DFT results

At the r2SCAN level, GaOSc<sub>3</sub> in Pm-3m, No. 221 shows a formation enthalpy of -1.7 eV/atom.